Simulation summary

Crystal; Case; Method; Remark; Result
unsupported (100) nanosheet comprising 6 cationic layers of m-HfO2 (P21/c); at -1.5% biaxial strain, bare; PBEsol in Quantum ESPRESSO on r2SCAN+rVV10 geometries; not checked against measurements; specific surface energy (mean of both faces, relative to the equally strained crystal) 1.86 J/m^2
unsupported (-111) nanosheet comprising 3 cationic layers of m-ZrO2 (P21/c); bare; PBEsol on r2SCAN+rVV10 geometries; not checked against measurements; "specific surface energy (mean of both faces) 1.08 J/m^2; E − E(bulk monoclinic P21/c) 500.4 meV per cation; absolute vacuum-level difference between the two surfaces 0.00 eV"
unsupported (111) nanosheet comprising 5 cationic layers of m-Hf0.5Zr0.5O2 (P21/c); Hf and Zr in alternate planes, with 4 × (O replaced by 2 F) on each face per 49 Å² cell; one-shot HSE06 on r2SCAN+rVV10 orbitals and geometries; not checked against measurements; "specific surface energy (mean of both faces, relative to the crystal and free HF and H2O at 0 K) -0.71 J/m^2; energy with respect to the bulk monoclinic (P21/c) phase and isolated HF and H2O molecules at 0 K -217.6 meV per cation; energy of the exchange reaction between the bare film and HF, evolving H2O, per O replaced by 2 F (negative if exothermic) -1.533 eV; IE shift vs. bare film (from bulk E_v, avg. of both faces) 2.49 eV"